First-principles data

Ag₂Ge₅O₈ (space group P2₁/c) by r2SCAN -> volume per atom 12.3 Å³/atom
Cu6Sn4Si6P12S (space group I-43m) by r2SCAN+rVV10, with faces that a learned potential relaxed and DFT didn't -> 5 nm particle formation energy from slabs optimized with a machine learning potential rather than DFT -0.055 eV per atom
MgRuB₂ (space group Pnma) by r2SCAN -> net spin moment 0.00 Bohr magnetons per atom
LaB₃N (space group I4/mmm) by r2SCAN -> bulk modulus B_0 150 GPa
Zr₃Pt₂CuInSn₂ (100) surface (space group Imm2) by r2SCAN -> γ_surf 1.89 J m⁻²
Hf3GeO8 (space group P-43m) by r2SCAN -> high-frequency dielectric constant ε_∞ (r2SCAN) 4.58
Zr₃₅TaReAl₁₇C₁₈ (space group P3m1) by r2SCAN (remark: the magnetic order is undecided) -> net spin moment 0.01 Bohr magnetons per atom
Co₂GeAs₃ (space group P2₁) by r2SCAN -> ΔH_f -0.20 eV per atom
ordered Ge₀.₁₂₅Si₀.₈₇₅ (space group Pmma) by r2SCAN -> ΔH_f 0.00 eV per atom
silver (Ag) (space group P-3m1) by r2SCAN+rVV10 -> modulus of elasticity in shear 27 GPa, Young's modulus (Y) 74 GPa; vs lab value: Ag (Fm-3m): shear modulus = 28 GPa (single crystal), Young's modulus = 78 GPa
V4Mn3Fe (space group Im-3m), (211) surface by r2SCAN -> γ_surf 2.50 J m⁻²
Cs₄NaSnWO₃F₉ (space group P2₁/m) by r2SCAN -> bulk modulus B_0 28 GPa
nickel selenate (NiSeO₄) (space group Cmcm) by r2SCAN+U+rVV10 -> modulus of elasticity in shear 51 GPa, Young's modulus (Y) 129 GPa
SrAcAlTiO₆ (space group P4₂/mmc) by r2SCAN -> modulus of elasticity in shear 123 GPa, Young's modulus (Y) 305 GPa
Zr₅AgHg₂ (space group I4/mcm) by r2SCAN -> largest local moment 0.56 μB, magnetic polarization J 0.27 T, abs(P(E_F)) 5 %, energy advantage of parallel spin alignment over the best alternative arrangement 5 meV per magnetic atom
Ni2SiP3 (space group P21) by r2SCAN -> modulus of elasticity in shear 49 GPa, Young's modulus (Y) 133 GPa
UTaC₂ (space group Pnma) by r2SCAN -> modulus of elasticity in shear 156 GPa, Young's modulus (Y) 380 GPa
Cs₃Ta₂As₄O₁₂Cl (space group P2₁/m) by r2SCAN0 -> calculated band gap 5.41 eV
Mg₂W₃N₅ (space group P-6m2) by r2SCAN -> volume per atom 9.8 Å³/atom
Y₂RuIr (102) surface (space group P4/mmm) by r2SCAN (remark: on (102), next to Ru and Y) -> r2SCAN dissociative adsorption energy of CH₄ (adjacent fragments) -1.52 eV
Ta₂SbO₆F₃ (space group C2) by r2SCAN -> density 6.15 g/cm³, E_hull (compound itself excluded from the hull) 23 meV atom⁻¹, atomisation energy per atom 5.94 eV per atom
Sc₂Ru (space group I4/mmm) by r2SCAN -> ΔH_f -0.51 eV per atom
NdYb₂Ag₂ (space group P4/mbm), face: (0 0 1) by r2SCAN -> Wulff-shape surface energy Σγ_hkl A_hkl/ΣA_hkl 0.86 J m⁻², Wulff area fraction of the main facet family 35 %, Wulff shape flatness 1.01, crystal elongation from the Wulff construction 1, equilibrium crystal shape (ECS) sphericity Ψ 0.97, formation energy of a 5-nanometer particle -0.079 eV per atom
Ba₃AlO (space group Imma) by SCAN -> volume per atom 32.5 Å³/atom
TlInO₂(OH)₂ (10-1) surface (space group P2₁/c) by HSE06, as a correction to r2SCAN+rVV10 (remark: about 1.0 eV less on a face of like energy) -> HSE06 E_vac − E_VBM at the most stable surface 7.67 eV, electron affinity (EA) from the HSE06 hybrid functional 5.75 eV
TlBa2NbO6 (space group R-3), (11-26) surface by r2SCAN -> γ_surf 1.02 J m⁻²
KNaBa₇Al₁₂O₂₄Te (space group R3m) by r2SCAN, harmonic -> min ω_opt(Γ) (r2SCAN, < 0 if imaginary) 19 cm⁻¹, max. phonon frequency at q = 0 (r2SCAN, without NAC) 953 cm⁻¹, r2SCAN frequency of the softest cell-doubling mode (imaginary shown as negative) 21 cm⁻¹, softest unstable phonon frequency calculated with the r2SCAN functional (negative, or 0 if there is none) 0 cm⁻¹, maximum phonon frequency (r2SCAN) 954 cm⁻¹, avg. phonon freq. (DFT, r2SCAN) 388 cm⁻¹
chalcostibite-type copper antimony diselenide by the study of doping limits (r2SCAN+rVV10, against HSE06's band edges) -> p-type pinning level E_pin − E_VBM -0.31 eV, E_C − E_F at the n-type doping limit 0.48 eV
Mg₁₉OsS₂₀ (space group Pmmm) by r2SCAN+rVV10 -> volume per atom 17.3 Å³/atom
CaPbTe₂ (space group I4₁/amd) by r2SCAN+rVV10 -> bulk modulus B_0 43 GPa
Hg₃As₄O₁₂I₂ (001) surface (space group P-1) by r2SCAN+rVV10 -> γ_surf 0.11 J m⁻²
NaCdInI₄ (space group Pnma) by r2SCAN -> modulus of elasticity in shear 7 GPa, Young's modulus (Y) 18 GPa